DFT results

HSE06 hybrid DFT run on monoclinic zirconia (#14), iridium dopant on a zirconium site (Ir_Zr), charge +2, spin 3/2, about C1 symmetry, nucleus: Ir with 6 O at 1.87 to 2.01 Å, part of the defect and with the most spin (remark: transition-metal guests' couplings missed their lab check; much of the isotropic part may be the PAW potential's error; the PAW potential made test molecules' isotropic parts too large; the orbital term is left out, and may be large; the isotropic part lacks core polarization; in a test radical the isotropic part was over 25% off the all-electron value) finished: smallest-magnitude principal value of the ¹⁹³Ir hyperfine tensor = -69.5 MHz, ¹⁹³Ir A-tensor principal component (middle by magnitude) = -72.6 MHz, principal ¹⁹³Ir hyperfine coupling constant (largest in magnitude) = -73.8 MHz